Calculated properties

According to r2SCAN, BaCu4S3 (space group Pnma) has an effective hole mass parallel to b of 0.28 m_e, a mh* (∥ a) of 1.3 m_e and a mh* (∥ c) of 2.7 m_e.
At the r2SCAN level, CaLaRh2Al4 (space group Amm2, No. 38) shows a Ca 3d PDOS at EF (states/eV/Ca atom) of 0.24, a La 5d PDOS at EF (states/eV/La atom) of 0.52, a La 4f PDOS at EF (states/eV/La atom) of 0.064, a Rh 4d PDOS at EF (states/eV/Rh atom) of 0.30 and an Al 3p PDOS at EF (states/eV/Al atom) of 0.34.
According to r2SCAN, Ga3Al5 (space group Cmmm, No. 65) has a spectral extent of optical hyperbolicity of 0.00 eV and an avg. Im ε_inter for λ from 800 to 2500 nm of 53.
At the r2SCAN level, TaNbIr2Ge2 (space group Pm) shows a CBM effective mass of 0.30 m_e.
At the r2SCAN level, HfCo4Al8 (space group I4/mmm) shows a L* of 73, a CIE 1976 a* coordinate of 3, a CIELAB yellow-blue coordinate b* of 2 and a metric chroma C*ab of 4.
According to r2SCAN, LaCuZn (space group Pmma, No. 51) has a number of 5d electrons per lanthanum atom in filled states of 2.6, a barycentre of the filled part of the La 5d band referenced to the Fermi energy of -2.06 eV, a number of 4f electrons per lanthanum atom in filled states of 0.2, a barycentre of the filled part of the La 4f band referenced to the Fermi energy of -1.47 eV, a number of 3d electrons per copper atom in filled states of 9.7 and a barycentre of the filled part of the Cu 3d band referenced to the Fermi energy of -3.21 eV.
At the r²SCAN+rVV10 level, BaAuUTe3 (space group Cmcm, No. 63) shows a nearest-neighbour bond length d(Au–Te) of 2.77 angstrom, a nearest-neighbour bond length d(U–Te) of 3.14 angstrom and a nearest-neighbour bond length d(Ba–Te) of 3.47 angstrom.
At the r2SCAN level, ThZnAsN (space group R-3m, No. 166) shows a volume per atom of 19.2 Å3/atom.
According to GW (G0W0 from r²SCAN), FePS (space group P2_1/c, No. 14) has a theoretical band-gap energy of 0.87 eV. In the lab, FePS (P21/c) shows a band gap of 0.25 eV (arsenopyrite type, ceramic, thermal gap, from data above 500 K, resistivity versus temperature).
According to r2SCAN, Pd2Pt8Al (space group Immm, No. 71) has an absorptive part of the interband relative permittivity at 0.5 eV of 162, an absorptive part of the interband relative permittivity at 0.75 eV of 98, an absorptive part of the interband relative permittivity at 1 eV of 70, an absorptive part of the interband relative permittivity at 1.25 eV of 52, an absorptive part of the interband relative permittivity at 1.5 eV of 39 and an absorptive part of the interband relative permittivity at 2 eV of 24.
According to r²SCAN+U, NaMgPuCl6 (space group P-31c, No. 163) has a depth of the opposite-spin VBM below the overall VBM of 1.65 eV and an E_CBM(opposite spin) − E_CBM of 1.67 eV.
According to r²SCAN+rVV10, orthorhombic SiSe2 (space group Ibam) has an electron effective mass along the b axis of 0.50 m_e, an electron effective mass along the a axis of 0.59 m_e and an electron effective mass along [001] of 1.5 m_e.
At the HSE06 level, Ti2V(PO4)3 (space group R-3c, No. 167) shows a theoretical band-gap energy of 0.41 eV.
According to r²SCAN+rVV10, Ba8AuBi5 (space group I-4, No. 82) has a splitting of the top two valence bands of 0.01 eV.
According to r²SCAN+rVV10 shifted to the HSE06 gap, PtO2(O2) (space group C2/m, No. 12) has a refractive index in the long-wavelength limit of 2.14, an ε_inf of 4.58, a RI at 589 nm of 2.23, a long-wavelength Δn of 0.311, a birefringence Δn at 589 nm of 0.371 and a constringence of 16.
According to r²SCAN+U+rVV10, RbBa2CrBr8 (space group P2/m, No. 10) has a number of 4p electrons per rubidium atom in filled states of 6.0, a centroid of the occupied Rb 4p PDOS (E_VBM = 0) of -9.58 eV, a number of 5p electrons per barium atom in filled states of 6.0, a centroid of the occupied Ba 5p PDOS (E_VBM = 0) of -11.45 eV, a number of 3d electrons per chromium atom in filled states of 4.6 and a centroid of the occupied Cr 3d PDOS (E_VBM = 0) of -2.26 eV.
At the r2SCAN level, TaFeRu2 (space group P4/mmm, No. 123) shows a Bader partial charge averaged over Ta sites of 1.33 e, a Bader partial charge averaged over Fe sites of 0.53 e and a Bader partial charge averaged over Ru sites of -0.93 e.
At the r2SCAN level, Sm3Ir (space group Pnma, No. 62) shows a Drude plasma energy ħΩ_p of 1.89 eV, a vF,rms of 2.04 ×10⁵ m/s, a ρ0 × λ of 30.3 ×10⁻¹⁶ Ω m², a minimum plasma frequency of 1.88 eV, a largest principal value of ωp of 1.90 eV and a ρ × λ (best axis) of 29.8 ×10⁻¹⁶ Ω m².
At the r²SCAN shifted to the HSE06 gap level, Li2Ag4P6O18·2H2O (space group P-1) shows a RI at 589 nm (48° from the c axis) of 1.63, an index of refraction at 3° to the b-axis for a wavelength of 589 nm of 1.65 and an index of refraction at 589 nm along a principal axis tilted 36° from a of 1.67.
At the HSE06 level, CaU(PO4)2 (space group Pnma, No. 62) shows a maximum absolute local magnetic moment on U (atomic-sphere integration) of 1.72 Bohr magnetons.
According to r2SCAN, Mg2Pd4Au3 (space group C2/m, No. 12) has an ε1 at 633 nm of -7.1 and an imaginary part of the dielectric constant at a wavelength of 633 nm of 17.
According to GW (G0W0 from r²SCAN), ZnAlON (space group Pmc2_1, No. 26) has a theoretical band-gap energy of 4.03 eV.
At the r2SCAN level, CaTiNbIr2 (space group I-4m2, No. 119) shows a N(EF) including spin-orbit coupling of 0.56 per eV per atom and an atomisation energy per atom including spin-orbit effects of 5.86 eV atom⁻¹.
According to r2SCAN, Pt5SiAs (space group P4/mmm) has a g(EF) of 0.57 per eV per atom.
At the r²SCAN+rVV10 level, Na3La3SnS8 (space group R-3m, No. 166) shows a Bader partial charge averaged over Na sites of 0.86 e, a Bader partial charge averaged over La sites of 1.93 e, a Bader partial charge averaged over Sn sites of 1.69 e and a Bader partial charge averaged over S sites of -1.26 e.
According to r2SCAN, La2IrB10 (space group Pbam) has an elastic shear modulus of 153 GPa, an elastic modulus of 363 GPa, a transverse contraction ratio of 0.19, a crystallographic density Dx of 6.78 g/cm3, a bulk modulus (K) of 195 GPa and an elastic anisotropy index Aᵁ of 0.33.
According to r²SCAN+rVV10, C7H8BiBr3Te (space group P2_1/c, No. 14) has a number of 6s electrons per bismuth atom in filled states of 2.0, a centroid of the occupied Bi 6s PDOS (E_VBM = 0) of -9.69 eV, a number of 6p electrons per bismuth atom in filled states of 2.2, a number of 2p electrons per carbon atom in filled states of 3.2, a number of 1s electrons per hydrogen atom in filled states of 0.7 and a centroid of the occupied H 1s PDOS (E_VBM = 0) of -5.38 eV.
At the r²SCAN shifted to the HSE06 gap level, LiCaPuO5 (space group C2/c, No. 15) shows a refractive index in the long-wavelength limit of 2.10, an ε_inf of 4.39, a RI at 589 nm of 2.20, a long-wavelength Δn of 0.072, a birefringence Δn at 589 nm of 0.031 and a constringence of 13.
At the r2SCAN level, URuSn (space group P-62m) shows an electric field gradient Vzz at Sn of -8.86 ×10²¹ V/m² and a tin electric field gradient (EFG) asymmetry parameter of 0.12.
According to r2SCAN, Cu4InSn (space group F-43m) has a C11 of 149 GPa, a C12 of 94.7 GPa and a C44 of 54.6 GPa.
At the r2SCAN level, LaAu10Zn2 (space group Fmmm) shows a nearest-neighbour bond length d(Au–Zn) of 2.68 angstrom, a first-neighbor distance r(Au–Au) of 2.74 angstrom and a nearest-neighbour bond length d(La–Au) of 3.20 angstrom.
At the HSE06 level, Cu2GeTeS2 (space group Imm2, No. 44) shows a theoretical direct gap Eg^dir of 1.23 eV, a theoretical band gap with SOC of 1.00 eV and a theoretical Eg^dir (with SOC) of 1.22 eV.